Simulation summary

Pd3Te2(110) [#63], film 14.8 angstroms in thickness by r2SCAN+SOC (remark: doubtful: it includes the strain energy of another functional's geometry) → E_surf 0.70 J m⁻²